Simulation summary

We ran r2SCAN molecular dynamics on the recoil ejection of SiF2(OH) from the surface of HF-modified (4.1 nm⁻²) reconstructed a-SiO<sub>2</sub> surface with OH (one run with SiF<sub>2</sub>(OH) recoiling as a unit at an initial 15.33 eV along the outward normal, bound to the surface by 1 Si–O bond, its Si starting 2.76 Å below the uppermost atom, 1.45 nm² supercell at 0 K) (remark: a learned potential made the glass) and found that its net restoring force F acting on the recoiling SiF<sub>2</sub>(OH) at 131.8 fs is 0.62 eV/Å, its net restoring force F acting on the recoiling SiF<sub>2</sub>(OH) at 200.8 fs is 0.00 eV/Å, its net restoring force F acting on the recoiling SiF<sub>2</sub>(OH) at 271.3 fs is 0.03 eV/Å, its net restoring force F acting on the recoiling SiF<sub>2</sub>(OH) at 343.3 fs is 0.00 eV/Å, its net restoring force F acting on the recoiling SiF<sub>2</sub>(OH) at 418.3 fs is 0.11 eV/Å and its net restoring force F acting on the recoiling SiF<sub>2</sub>(OH) at 494.8 fs is 0.08 eV/Å.